Calculated properties

Al₃Sc (L12, Cu3Au structure type), Σ5 (310)[001] symmetric tilt GB, Ni on Al site, Al substitutional site, 0.4 Å off the boundary plane, 1 solute/1.06 nm² by r2SCAN (remark: not checked against measurements) => segregation energy E_seg (zero: solute substituting in bulk Al₃Sc, negative: bound) -0.71 eV
wurtzite AlN in P63mc, C on N's site next to Sc on Al's site, in its lowest form at each charge by r2SCAN (remark: the pair may not be bound; not checked against measurements) => charge-state -1 relaxation volume, Fermi level pinned to the valence band edge 10.8 Å^3, ΔV_rel (q = -1, EF = EC) 4.1 Å^3, change in formation energy per unit tensile biaxial strain in the (001) plane for charge state -1 with the Fermi level at the valence band maximum -411 meV/%, ∂E_form/∂ε for [100] uniaxial loading with free lateral relaxation, tensile strain positive, charge -1, Fermi energy at the VBM -147 meV/%
hydroxyl-covered wurtzite-type ZnO(0001) bearing 5.6 bridge-bonded OH groups per square nanometer, surface O atom (bonded to H and Zn, and to In of the adsorbate; 0.4 Å above the adsorbate-free surface's top heavy atom) beside the adsorbed product of the step O-H* + O-InMe2* → (O)2InMe* + CH4 (earlier: InMe3 binds at O-H and loses Me as CH4), areal coverage of 0.92 per square nanometer by r²SCAN on r²SCAN+rVV10 geometries (remark: the slab has an unscreened polarization field; the product may have lower forms) => ground-state q_Bader(O) -1.30 e, Q_Bader of O (final state, incl. core-hole charge) -0.83 e
ordered Hf₀.₅Zr₀.₅O₂ in Pc, monoclinic, (V_O + V_Zr) complex, O site, 1 Hf + 2 Zr neighbours at a mean 2.11 Å, net moment 0 μB at charge 0 and 1 μB at charge -1 by HISS (remark: one charge is never the lowest (negative U); one vibration describes it poorly; from an extrapolated curve; such values missed their lab check) => Huang–Rhys factor in charge state 0, starting from the geometry of charge state -1 41